1. adsorbed Rh(cyclo-C(CHCH$_3$)CHCHCHCH) on the (100) facet of rhodium: rev-vdW-DF2 (remark: an adsorbate's ring lies on the surface, and has nearly left its metal) minimum Rh(ads)-Rh(surf) bond distance 2.49 Å, d(C_ads–Rh_surf), shortest 2.13 Å, Rh-C bond length of the adsorbed species 2.06 Å, longest C–C bond in the adsorbed species 1.52 Å